Al2CdIr2MgRh2 (space group P-4m2, #115) | RPA@r²SCAN | energy of mixing ΔE_mix (reference states: MgIrRhAl and CdIrRhAl, both in space group F-43m): -6.822 meV per atom